First-principles data

At the r2SCAN meta-GGA level, InRh4Y3 (R-3m, no. 166) shows a position of the reflectivity dip of 420 nm and a dip reflectance of 37 %.

According to r²SCAN+rVV10, HgCs2OH (P21/m, no. 11) has a position of the reflectivity dip of 470 nm and a dip reflectance of 4 %.

At the r2SCAN meta-GGA level, AuBaGe (P63/mmc, no. 194) shows a position of the reflectivity dip of 410 nm and a dip reflectance of 16 %.

At the r²SCAN+rVV10 level, TaTe2 (R-3m) shows a position of the reflectivity dip of 450 nm and a dip reflectance of 27 %.

At the r2SCAN meta-GGA level, Rh2Mg2La (I4/mmm, no. 139) shows a position of the reflectivity dip of 480 nm and a dip reflectance of 53 %.

At the r2SCAN meta-GGA level, Ag4MgSr (F-43m, no. 216) shows a position of the reflectivity dip of 440 nm and a dip reflectance of 47 %.

According to r²SCAN+rVV10, Y5TeSe5 (C2/m, no. 12) has a position of the reflectivity dip of 580 nm and a dip reflectance of 7 %.

At the r2SCAN meta-GGA level, AlPdRuSc (P4mm, no. 99) shows a position of the reflectivity dip of 410 nm and a dip reflectance of 40 %.

At the r2SCAN meta-GGA level, Al4ZnIr3La2 (P-4m2, no. 115) shows a position of the reflectivity dip of 580 nm and a dip reflectance of 52 %.

At the r2SCAN meta-GGA level, In3Sc4Si (Pmm2, no. 25) shows a position of the reflectivity dip of 660 nm and a dip reflectance of 43 %.

According to r2SCAN meta-GGA, ScNi4Al (F-43m) has a position of the reflectivity dip of 410 nm and a dip reflectance of 46 %.

At the r2SCAN meta-GGA level, AlCrIr2 (P4/mmm, no. 123) shows a position of the reflectivity dip of 540 nm and a dip reflectance of 52 %.

According to r2SCAN meta-GGA, La2Ir2Al (Immm) has a position of the reflectivity dip of 530 nm and a dip reflectance of 43 %.

At the r2SCAN meta-GGA level, Mg3AuAl3Ge2 (P-62m) shows a position of the reflectivity dip of 520 nm and a dip reflectance of 57 %.

According to r2SCAN meta-GGA, Zn3Zr2Y (P4/mmm, no. 123) has a position of the reflectivity dip of 410 nm and a dip reflectance of 46 %.

According to r²SCAN+rVV10, PtBa2 (P-3m1, no. 164) has a position of the reflectivity dip of 420 nm and a dip reflectance of 16 %.